[PBEsol on r2SCAN geometries] one excess W atom in hydrogenated a-SiN at 20 at.% H, charge +1, Fermi level at mid-gap, mean over cells' lowest sites (remark: not checked against measurements; the glass is a bond-switching model): solution energy (against bulk W) = 2.76 eV, solution energy (against a free W atom) = -6.39 eV
[PBEsol on r2SCAN geometries] cubic ScAl [Pm3̄m], substitutional vanadium on the Al site, rich limits set by the pure elements or spontaneous vacancies, ignoring other compounds (remark: not checked against measurements): solution energy (Sc-rich, V from bulk V) = -0.03 eV, solution energy (Al-rich, V from bulk V) = 0.90 eV
[PBEsol on rescaled r2SCAN geometries] trigonal Ta₂N [P3̄1m], interstitial Br (Brᵢ), most stable site, Br next to 6 Ta and 3 N, host Ta/N displaced off the lattice sites, Br taken from Br2 gas (remark: not checked against measurements; the lowest interstitial has a host atom off its site, which may take a high barrier to reach; in the undisturbed crystal it would dissolve less, bind to vacancies more strongly and perhaps move faster; the small cell strains the interstitial, raising its energy): solution energy (without zero-point energy) = 7.30 eV, solution energy (with zero-point energy from r2SCAN) = 7.34 eV
[optB86b-vdW on r2SCAN geometries] cubic NiAl [Pm3̄m], substitutional K on the Al site (K_{Al}) (remark: not checked against measurements): solution energy (against bulk K and bulk Al) = 5.69 eV